Simulation summary

- GaAl6BN8 (space group F-43m), at 3 GPa: PBEsol average volume per atom 10 Å³ per atom
- SrSc2ZrO6 (space group P-3m1): LDA (remark: doubtful) m_h* (harmonic average over directions) 1.928 m₀